When the (10$\bar{1}$0) BaRh$_2$Sb surface (space group R$\bar{3}$m) (5.2 Å thick film) is calculated with DFT (PBEsol), the near-Fermi-level density of states (DOS, window half-width ≈ 0.2 eV) is 0.885 states/eV per atom.
When neutral antisite zirconium on the tin sublattice (site 2 of 2) in Hf$_2$ZrSn$_2$S$_{10}$ (space group Cm) (30-atom host supercell, chemical potentials taken from the elemental phases) is calculated with r2SCAN+D3(BJ), the E$_{form}$ is -4.00 eV.
We ran DFT (PBEsol) on the (11$\bar{2}$0) SrTiSb$_2$ surface (space group R$\bar{3}$m) (6.2 Å thick film) and found that its near-Fermi-level density of states (DOS, window half-width ≈ 0.2 eV) is 0.940 states/eV per atom.
We ran DD-r2SCANH on an indium-on-thallium substitution in Tl$_3$CO$_3$F (space group P6$_3$/m) (sublattice concentration 1/12) and found that its calculated largest energy gap near the Fermi level is 3.479 eV and its calculated highest occupied to lowest unoccupied eigenvalue gap is 3.479 eV.
We ran HISS on the (110) RaSrCdSb$_2$ surface (space group Cmc2$_1$) (9.4 Å thick film) and found that its calculated direct band gap is 1.388 eV.
We ran HSE06 hybrid DFT on a (001) film of Ti2MoGe2Si4 (about 13 Å thick (on the ordered crystal's own axes), with Pt for the outermost Si) and found that its work function Φ is 4.75 eV.
When La$_2$Pt$_8$P (space group Cm) is calculated with r2SCAN meta-GGA, the cell length a is 5.441 Å, the lattice constant b is 17.59 Å and the lattice parameter c is 4.279 Å.
We ran HSE06 hybrid DFT on Ca$_8$AuBi$_5$ (space group I$\bar{4}$) and found that its calculated largest energy gap near the Fermi level is 0.907 eV and its calculated highest occupied to lowest unoccupied eigenvalue gap is 0.907 eV.
We ran HSE06 hybrid DFT on the (001) surface of CeRuSn (space group C2/m) (9.6 Å film) and found that its calculated electronic band gap is 0.00 eV.
When C substituting for O (site 3 of 4) in TaVO5 (space group Pnma) (1 in 20) is calculated with r2SCAN meta-GGA, the total spin moment per cell is 2 Bohr magnetons.
We ran DFT (PBEsol) on the (100) TaCo$_2$Al$_5$ surface (space group I4/mmm) (7.8 Å thick film) and found that its near-Fermi-level density of states (DOS, window half-width ≈ 0.2 eV) is 0.821 states/eV per atom.
When the (11$\bar{2}$0) CoCu$_5$Al surface (space group R3m) (6.4 Å thick film) is calculated with r2SCAN meta-GGA, the calculated electronic band gap is 0.00 eV.